Computed values

gaseous InCl3(NHMe2), name: trichloro(dimethylamine)indium by G0W0@ωB97X-D3(BJ)//ωB97X-D3(BJ) (remark: not checked against measurements) -> IE of occupied level 8, numbered from the top with degenerate levels merged 15.5 eV, IE of occupied level 9, numbered from the top with degenerate levels merged 16.8 eV, IE of occupied level 10, numbered from the top with degenerate levels merged 17.5 eV, IE of occupied level 11, numbered from the top with degenerate levels merged 18.6 eV, IE of occupied level 12, numbered from the top with degenerate levels merged 22.6 eV, IE of occupied level 13, numbered from the top with degenerate levels merged 23.6 eV
C in Fd-3m, B on C's site next to Sn on C's site, charge +1, C3v symmetry, atom: the defect's B, with 3 C and 1 Sn as neighbours by RPBE at r2SCAN's lattice -> Einstein frequency along the stiffest axis (all other atoms fixed) 995 1/cm
(101) surface of α-cristobalite SiO2 with a single-silanol density of 4.9 nm⁻², surface O atom (bonded to H and Si, and to In of the adsorbate; donating an H bond to O; 0.1 Å below the adsorbate-free surface's top heavy atom) beside intact adsorbed InI3, areal coverage of 0.61 per square nanometer by r2SCAN on r2SCAN+rVV10 geometries -> Bader atomic charge q(O) in the electronic ground state -1.49 e, net Bader charge of the core-ionized oxygen atom, core-hole charge included -1.06 e
the reaction Rh(CH2CHCHCH2)(Cp)* → Rh(CH2CHCCH2)(Cp)* + H* on Rh(111) precovered with 7.6 CO per nm², 1.57 nm² cell by rev-vdW-DF2 -> dTS(C-H), breaking bond 1.70 angstrom, modulus of the imaginary harmonic frequency of the transition structure on a rigid slab 471 1/cm, total net Bader charge of the adsorbed species in the TS geometry 0.40 e, ΔZPE‡ (forward) -0.19 eV